At the r2SCAN+rVV10 level, BiTi<sub>2</sub>Se<sub>6</sub> (space group C2/m, no. 12) shows a net magnetic moment of 0.00 μB/atom.

According to r2SCAN+U, MnAsO4·H2O (space group C2/c) has a net magnetic moment of 0.00 μB/atom.